Calculated properties

Compound, Symmetry, System, Method, Surface energy σ [J/m^2]
tetragonal ordered Rb0.5Na0.5F, P4/mmm, "(110) surface, 13.2 Å thick layer", PET-MAD-S 1.6 (machine-learned potential), 0.0
hexagonal Cu2La, P6/mmm, "(10-11) surface, 10.5 Å thick layer", SevenNet-0 (machine-learned potential), 0.7